DFT results

Compound & Case & Method & Remark & Thermodynamically stable charge state [e] \\
\hline
single interstitial La atom in a-LaAlO3 & EF halfway between the valence and conduction band edges & HSE06 on r2SCAN geometries & not checked against measurements; a learned potential made the glass & 3 \\